Computed values

crystal	symmetry	system	theory	result	expt.
α-CdCrO₄	-	temperature: 300	Boltzmann equation in PET-MAD, on a structure that the potential relaxed and DFT didn't	mean phonon thermal conductivity κph at room temperature from the Peierls-Boltzmann equation with a learned interatomic potential 3.34 W m-1 K-1; lattice thermal conductivity along the most conductive direction at room temperature from the Boltzmann transport equation with a machine-learned potential 4.52 W m-1 K-1; phonon thermal conductivity κph in the direction where it is lowest, from the Boltzmann equation with an ML potential at room temperature 2.38 W m-1 K-1; ratio of largest to smallest principal lattice thermal conductivity at room temperature from the phonon Boltzmann equation with a machine-learnt potential 1.90; orientation-averaged phonon thermal conductivity at room temperature excluding phonon-isotope scattering (BTE with MLIP force constants) 3.37 W m-1 K-1; mean relative phonon linewidth at room temperature (BTE, machine-learning potential) 3.6 %	-
AcIrB	Cmce	-	r2SCAN meta-GGA	magnetization M 0.00 μB/atom	-
K₂O₂	Cmce	-	r2SCAN+rVV10	crystal density 2.48 g/cm3; ΔE vs. competing phases -99 meV per atom; cohesive energy 3.11 eV per atom	density = 2.4 g/cm³
V₃RhH	Amm2	-	r2SCAN+rVV10	calculated electronic band gap 0.00 eV	-
MoSeS	P6₃mc	-	derived from a calculation of effective masses (r2SCAN on HSE06+D3's structure, without spin-orbit coupling)	r2SCAN mean in-plane electron effective mass me* 0.57 m0	-
CaScNb₂N₄	P3̄m1	-	r2SCAN meta-GGA	crystal density 5.95 g/cm3; ΔE vs. competing phases 23 meV per atom; cohesive energy 6.37 eV per atom; density of states at the Fermi energy 0.37 per eV per atom	-
hexagonal GaTe	P6₃/mmc	-	r2SCAN+rVV10	static relative permittivity 10.1	GaTe (C2/m): static permittivity = 10.6 (in the basal plane)
Ba2CrSe2Br2	I4/mmm	-	r2SCAN+rVV10, averaged at 300 K	⟨mh*⟩ 1.92 m0	-
LaO(IO₃)	Pca2₁	-	r2SCAN+D4	heat of formation -1.92 eV per atom	-
CaH	Fm-3m	-	r2SCAN meta-GGA	crystal density 2.01 g/cm3; ΔE vs. competing phases 310 meV per atom; cohesive energy 2.40 eV per atom; density of states at the Fermi energy 0.65 per eV per atom	-
K₄Nb₃SbO₁₂	Cm	-	r2SCAN meta-GGA	crystal density 4.89 g/cm3; ΔE vs. competing phases 8 meV per atom; cohesive energy 5.49 eV per atom	-
La₂Cu₂I	P6̄m2	-	r2SCAN meta-GGA	crystal density 6.38 g/cm3; ΔE vs. competing phases -63 meV per atom; cohesive energy 4.07 eV per atom; density of states at the Fermi energy 0.62 per eV per atom	-